| Compound | Symmetry | Case | Method | Remark | Result |
|---|---|---|---|---|---|
| SC16 gallium arsenide | Pa-3, cubic | +2.4% biaxial (001) strain at constant perpendicular cell length | bond-order (force field) | - | elastic strain energy 11.14 meV per atom; avg. in-plane stress (+ = tension) 3.909 GPa |
| AgCu3 | C2/m | +2.4% biaxial strain in the (001) plane | PET-MAD-S 1.6 (machine-learned potential) | - | elastic strain energy 5.623 meV per atom; avg. in-plane stress (+ = tension) 2.611 GPa |
| B8 aluminum arsenide | - | uniaxially strained by +2% along [0001] | DFT (PBEsol) | doubtful | elastic strain energy 2.056 meV per atom |
| CaAgTeF | P4/nmm | -0.5% uniaxial strain along [001] | PET-MAD-S 1.6 (machine-learned potential) | - | elastic strain energy 0.072 meV per atom; axial stress under uniaxial loading (tensile positive) -0.225 GPa |
| CaAl2As2 | R-3m, rhombohedral | strained +3.6% in shear between [1-100] and [11-20] | PET-OMat-S (machine-learned potential) | - | elastic strain energy 4.505 meV per atom; shear stress 1.698 GPa |
| Cd2Al2SiGeO8F2 | C2, monoclinic | uniaxially strained by -1.6% along [010] | PET-OMAD-S (machine-learned potential) | - | elastic strain energy 2.035 meV per atom; axial stress under uniaxial loading (tensile positive) -3.700 GPa |
| SrCaY4O8 | Amm2, orthorhombic | (001)-plane biaxial strain: +2.4% | PET-OMAD-S (machine-learned potential) | - | elastic strain energy 10.84 meV per atom; avg. in-plane stress (+ = tension) 4.964 GPa |
| Ba2BiBr | R-3m, rhombohedral | (0001)-plane biaxial strain: -1% | DFT (r2SCAN) | - | elastic strain energy 1.173 meV per atom; avg. in-plane stress (+ = tension) -0.396 GPa |
| calcium ferrite-type CaAl2O4 | - | (001)-plane biaxial strain: +1.5% | DFT (r2SCAN) | - | elastic strain energy 4.944 meV per atom; avg. in-plane stress (+ = tension) 5.779 GPa |
| Ag2HgSiSe3Te | Cm, monoclinic | +1.5% biaxial (010) strain at constant perpendicular cell length | DFT (r2SCAN) | - | elastic strain energy 3.992 meV per atom; avg. in-plane stress (+ = tension) 1.555 GPa |
| Cr5B3 | I4/mcm, tetragonal | strained +1.12% in shear between [001] and [100] | PET-MAD-S 1.6 (machine-learned potential) | - | elastic strain energy 0.702 meV per atom; shear stress 2.236 GPa |
| Ta2Co | I4/mcm | +1.6% uniaxial strain along [001], other dimensions held | PET-OMAD-S (machine-learned potential) | - | elastic strain energy 3.477 meV per atom; axial stress under uniaxial loading (tensile positive) 4.593 GPa |